| crystal | symmetry | method | remark | result |
|---|---|---|---|---|
| tetragonal Tl2PtBr2Cl4 | I4/mmm | GW (G0W0 from r2SCAN) | - | theoretical band gap 3.2 eV |
| rhombohedral TiSHI | R3m | RPA@r2SCAN | - | formation energy -0.9 eV/atom |
| rhombohedral HfZrCO | R3m | GAM | - | N(E) within ~0.2 eV of E_F 0.091 states/eV per atom |
| hexagonal CoSiN2 | P6_3/mmc | MACE-MPA-0 (machine-learned potential) | without LO-TO splitting | highest optical phonon frequency at Γ 708 cm⁻¹ |